## a free-standing (111) film of 5 cation layers cut from monoclinic (P21/c) Hf0.5Zr0.5O2, Hf and Zr in alternate planes, with 1 H2O taken up on each face per 49 Å² cell
LDA on r2SCAN+rVV10 geometries results
remark: the same calculation in r2SCAN+rVV10 missed its lab check
surface energy (mean of both faces, relative to the crystal and free H2O at 0 K): 0.91 J/m2
energy change from the bare film (per H2O taken up, negative if favorable): -2.054 eV

## unsupported (001) nanosheet comprising 4 cationic layers of orthorhombic Pca21-ZrO<sub>2</sub>, polar axis c, 1×2 cell, with 1 × (O²⁻ added on the positive face and O²⁻ taken off on the negative face) per 53 Å² cell
r2SCAN on r2SCAN+rVV10 geometries results
remark: not checked against measurements; it may have no barrier to the lower form; only metastable
surface energy (mean of both faces): 1.87 J/m2
energy relative to the bulk monoclinic (P21/c) phase: 829.6 meV per cation
vacuum level at the polarization's positive face minus that at its negative face: -0.87 eV

## vacuum-separated HfO<sub>2</sub> (010) slab containing 6 cation layers and constructed from the monoclinic structure (space group P21/c), at -1.5% biaxial strain, bare
one-shot HSE06 on r2SCAN+rVV10 orbitals and geometries results
remark: not checked against measurements
surface energy (mean of both faces, relative to the equally strained crystal): 1.39 J/m2
energy relative to the bulk monoclinic (P21/c) phase without strain: 391.2 meV per cation
energy of the equally strained crystal that it was cut from relative to the bulk monoclinic (P21/c) phase without strain: 21.4 meV per cation